{"formula": "bare GaN(10-10) surface", "case": "surface Ga atom (bonded to 3 N, and to C of the adsorbate; 0.1 Å above the adsorbate-free surface's top heavy atom) beside intact adsorbed C2H4, coverage 1.01 per nm²", "xc": "HSE06 ΔSCF on r2SCAN+rVV10 geometries", "remark": "its lab check passed, but had no case like this; its calibration, in a metal, may not carry over", "binding energy E_b of the gallium 2p3/2 level with respect to the vacuum level of the surface without adsorbates (calibrated to one measured line) [eV]": 1121.60}
{"formula": "α-cristobalite SiO2(101) with 4.9 single silanols per nm²", "case": "Ga atom (bonded to 3 C, and to O of the surface) of intact adsorbed Ga(tBu)3, coverage 0.61 per nm²", "xc": "PBEsol ΔSCF on r2SCAN+rVV10 geometries", "remark": "its lab check passed, but had no case like this; its calibration, in a metal, may not carry over", "binding energy E_b of the gallium 2p3/2 level with respect to the vacuum level of the surface without adsorbates (calibrated to one measured line) [eV]": 1121.29}
{"formula": "amorphous InGaZnO4 with a surface OH density of 6.9 nm⁻²", "case": "surface Ga atom (bonded to 4 O; 4.7 Å below the adsorbate-free surface's top heavy atom) beside the adsorbed product of the step O-H* + O-AlCl2* → (O)2AlCl* + HCl (earlier: AlCl3 monomer binds at O-H and loses Cl as HCl), coverage 0.86 per nm²", "xc": "HSE06 ΔSCF on r2SCAN+rVV10 geometries", "remark": "its lab check passed, but had no case like this; one small patch, and a learned potential made the glass; the surface is metastable, as it has a lower form; its calibration, in a metal, may not carry over; the product may have lower forms", "binding energy E_b of the gallium 2p3/2 level with respect to the vacuum level of the surface without adsorbates (calibrated to one measured line) [eV]": 1121.65}
{"formula": "pristine (010) facet of β-phase Ga2O3", "case": "surface Ga atom (bonded to 5 O; 1.7 Å below the adsorbate-free surface's top heavy atom) beside reacted GaMe3 (split into C2H6Ga (on O) and CH3 (on Ga)), coverage 0.73 per nm²", "xc": "PBEsol ΔSCF on r2SCAN+rVV10 geometries", "remark": "its lab check passed, but had no case like this; the surface is metastable, as it has a lower form; its calibration, in a metal, may not carry over; other products may be lower", "binding energy E_b of the gallium 2p3/2 level with respect to the vacuum level of the surface without adsorbates (calibrated to one measured line) [eV]": 1123.21}